| compound | space group | theory | bulk modulus B [GPa] |
|---|---|---|---|
| Ba₆AsH₆I₃ | R3̄m | r²SCAN | 27 |
| Hf₄Ti₂Ta₆Re₃Au₄ | Cmmm | PBEsol | 192 |
| RhZr₂Te₆ | P3̄m1 | r²SCAN | 25 |
| ScRu₂Al₂ | I4/mmm | r²SCAN | 165 |
| Y₂CoOs₃Si₄ | P4₂/nnm | r²SCAN | 169 |
| Fe₂Au | I4/mmm | r²SCAN | 165 |
| Mo2O3 | Pbca | r²SCAN+U | 203 |
| Ca₆FeCrN₆ | Amm2 | r²SCAN | 94 |
| Ca23ZrW7PoO48 | P-1 | r²SCAN | 132 |
| Sr8O7 | Cmme | r²SCAN+rVV10 | 77 |
| Ti₃S₄ | P6₃/m | r²SCAN | 79 |
| Ta₈CoPt₇Ga₈ | F4̄3m | r²SCAN | 192 |
| Na12Mg2In8Ge2Se5S19 | Pm | r²SCAN | 50 |
| Sb₇Te | P3m1 | LDA | 30 |
| Zr₄N₅ | R3̄m | r²SCAN | 222 |
| Ni₉GeIr₄Te₂₅ | P3 | r²SCAN | 38 |
| ScCu₃ | Pmmn | r²SCAN | 120 |
| BiRhWO6 | P3 | r²SCAN | 89 |
| W3MoS8 | P-6m2 | r²SCAN+rVV10 | 60 |
| MoHg₇As₆P₇ | R3 | r²SCAN+rVV10 | 32 |
| Hf₄NbC₄N | I4/m | r²SCAN | 265 |
| RbZr₃CoP₂S₂ | R3̄m | r²SCAN | 97 |
| Ta₂Nb₅B₄C₄ | Immm | r²SCAN | 300 |
| V₄CoNi₃Cu₄ | P1̄ | r²SCAN | 178 |